Compound & Symmetry & System & Method & DOS within ~0.2 eV of E_F [states/eV per atom] \\
\hline
NbWTe4 & Cm, No. 8 & 2D sheet, 2-layer-thick film & rVV10 & 0.562 \\